r2SCAN+rVV10 with HSE06 band edges predicts that a N dopant on a Te site (NTe) in tetradymite-type Bi2Te2Se (in the growth environment that most promotes this defect) has a formation energy with the Fermi level at midgap of 3.06 eV.
r2SCAN with HSE06 band edges predicts that an Al dopant on a Mg site (AlMg) in olivine Mg2GeO4 (Wyckoff position 4c at (0.22, 0.25, 0.49)) (remark: further charges may be stable) has a N_unpaired (q = +1) of 0.00 and a N_unpaired (q = 0) of 1.
r²SCAN predicts that the (11-1) surface plane of LaCO (C2/m) (terminated by O over C, from the bulk band edges) has an electron affinity χ of 2.3 eV.
r2SCAN with HSE06 band edges gives a native Cu interstitial (Cu_i) in Cu2CaS2 (P-3m1) a ZPL (h⁺ capture at q = 0) of 2.26 eV, a Franck-Condon shift dFC for capture of a hole by a center of charge 0 of 0.36 eV, a peak photon energy emitted if hole capture by the 0 charge state is radiative of 1.90 eV and a full width at half maximum of the emission band at room temperature for hole capture at charge 0 of 0.34 eV.